First-principles data

F-atom loss on electron ionization of gaseous MoFCl2 (products: MoCl2⁺ + F + 2 e⁻)
functional: CCSD(T)//ωB97X-D3(BJ)
remark: not checked against measurements
Eth (thermochemical, 0 K): 13.83 eV

gas-phase dissociative electron attachment e⁻ + CoCl2(OMe2) → CoCl(OMe2) + Cl⁻
functional: ωB97M-V//ωB97X-D3(BJ)
remark: not checked against measurements
Eth (thermochemical, 0 K): 0.21 eV